First-principles data

compound; symmetry; case; functional; remark; result
trigonal AlGaSeS; P3m1, no. 156; -; PET-OMAD-S+D3(BJ) (machine-learned potential); -; "shear modulus (VRH average) 19.45 GPa; Young's modulus E in the Hill approximation 50.13 GPa; elastic modulus C11 103.6 GPa; elastic modulus C12 31.98 GPa; elastic modulus C13 20.80 GPa; elastic modulus C33 41.32 GPa"
orthorhombic Zn2SrBaO4; Pmn2_1, no. 31; -; PBEsol; -; volume per atom 14.4 Å³/atom
HfNbRuCu; Pmmm; -; BEEF-vdW; -; computed electronic band gap 0.00 eV
SrAgZn2Ga; Imm2; on the lattice of SrMgZn2Ga; r2SCAN; -; "electron-phonon coupling strength λ 0.729; average distance an electron travels between collisions at room temperature 4.798 nm"
tetragonal InTi3; I4/mmm, no. 139; +2% uniaxial strain along [001]; HSE06; -; computed electronic band gap 0.00 eV
triclinic InAu; P-1, no. 2; -; PBEsol; -; volume per atom 21.1 Å³/atom
hexagonal PtCuTi; P6_3/mmc, no. 194; -; OFR2; -; mean density of states in a window of roughly ±0.2 eV centred on EF 0.744 states/eV per atom
BaNb2O6; C2/m; -; PBEsol; doubtful; directional harmonic mean hole mass ⟨1/mh*⟩⁻¹ 1.330 mₑ
La2Pd2GeAs; P-6m2; -; vdW-DF-cx; -; computed electronic band gap 0.00 eV
cubic GaBa3O; Pm-3m, no. 221; -; MACE-MPA-0 (machine-learned potential); -; min. optical phonon freq. at Γ (imag. as negative) 23.38 cm⁻¹
rhombohedral GaScY2N4; R3m, no. 160; -; PBEsol; -; computed electronic band gap 0.49 eV
gamma-CuTi-type AgTi; -; +0.8% uniaxial strain along [110]; BEEF-vdW; without LO-TO splitting; ω_max(Γ) 293 cm⁻¹
trigonal Pt2HfSSe5; P3m1, no. 156; -; rVV10; -; "elastic modulus C33 36.87 GPa; elastic modulus C44 17.92 GPa; VRH Poisson's ratio 0.243"
monoclinic Pb2Ag2BrCl5; Cm, no. 8; -; PBEsol; -; "ρ_calc 4.591 g/cm³; average distance from each atom to its closest neighbor 2.660 angstrom; a-axis length 11.21 angstrom; unit-cell parameter b 8.638 angstrom; cell parameter along the c axis 7.165 angstrom; β angle of the conventional unit cell 112.4 °"
orthorhombic AlCuMo; Fmmm, no. 69; -; SevenNet-0 (machine-learned potential); doubtful: it relaxed to a cell whose proportions differ from the given one's by over 8%; bulk modulus B0 139 GPa
InAl4Sb5; I-4m2; -1.6% biaxial strain in the (001) plane; r2SCAN; -; static dielectric constant 12.3